DFT results

Within HSE06 hybrid DFT, Pd4Ag (space group R-3m) is found to have a computed band gap of 0.00 eV.

Mg3Te2Cl2 (space group #199) was studied in PBE0-1/3+SOC, where its computed band gap equals 4.50 eV.

intermetallic CaLaCu (space group #63) was studied in HSE06 hybrid DFT, where its computed band gap equals 0.00 eV.

Within DFT (PBEsol), LiAgPb2I6 (space group R3) (at 8 GPa) (remark: doubtful: two programs disagree under PBEsol) is found to have a computed band gap of 2.03 eV.

Within DD-RSH-CAM, BiInO3 (bismuth indium oxide) (space group #26) is found to have a computed band gap of 4.09 eV.

Within HISS, Cu2AsTe (space group P-6m2) is found to have a computed band gap of 0.00 eV.

InAl2N3 (indium aluminum nitride) (space group #44) ((010) in-plane biaxial strain of -0.5%) was studied in GAM, where its computed band gap equals 1.75 eV.

Within r2SCAN meta-GGA, rocksalt InAs ((001) in-plane biaxial strain of +1%) is found to have a computed band gap of 0.00 eV. As measured, unstrained InAs (F-43m) has a band gap of 0.35 eV (bulk).

Within HSE06 hybrid DFT, ordered Na0.5Li0.5InSe2 (space group #82) is found to have a computed band gap of 2.49 eV.

BaTe3 (barium telluride) (space group #113) was studied in HSE06 hybrid DFT (remark: doubtful: the result may owe much to the strain of another method's geometry), where its computed band gap equals 1.22 eV.

Within DD-RSH-CAM+SOC, Tl3GaO4Cl4 (space group Fmm2) is found to have a computed band gap of 3.24 eV.

Within HISS, intermetallic ScCu2Zn (space group #225) is found to have a computed band gap of 0.00 eV.

KAlSe2 (potassium aluminum selenide) (space group #122) was studied in DFT-LDA, where its computed band gap equals 2.58 eV.

Within GLLB-SC, BeZn3Te4 (beryllium zinc telluride) (space group #121) is found to have a computed band gap of 2.68 eV.

cubic perovskite KZnF3 ((001) in-plane biaxial strain of +3%) was studied in GW (G0W0 from r²SCAN), where its computed band gap equals 7.62 eV.

IrPt3 (space group I4/mmm) was studied in WC, where its computed band gap equals 0.00 eV.